DFT results

When B-doped GaSb (F-43m, 5.5×10²⁰ cm⁻³, 3.12% of Ga sites substituted) (periodically arranged neutral impurities, cell dimensions from r2SCAN+rVV10 for the undoped crystal, no spin-orbit interaction) is calculated with LAK on r2SCAN geometries (remark: not checked against measurements), the change in VBM energy due to doping, with the host atom cores as reference is -0.008 eV, the valence-band-edge spectral weight after doping is 98 %, the B character of the VBM is 0.5 %, the host-core-aligned shift of the conduction band minimum (CBM) with doping is -0.087 eV, the CBM spectral weight is 97 % and the fraction of the conduction band edge state on boron is 3.7 %.